First-principles data

With HSE06, we obtain for DyNbO4 (dysprosium niobate) [C2/c, no. 15] a net magnetization of 0.83 μB/atom.
Calculations on a (11-20) film of Ho2CF2 (about 7 Å thick, with Y for the outermost Ho) with HSE06 yield a net magnetization of 0.80 μB/atom.
With r2SCAN+rVV10, we obtain for TlMnSbI6 [P312] a net magnetization of 0.56 μB/atom.
With HSE06+D3(BJ), we obtain for a sheet of NbFeSe2 [P21/c] (1 layer) a net magnetization of 0.49 μB/atom.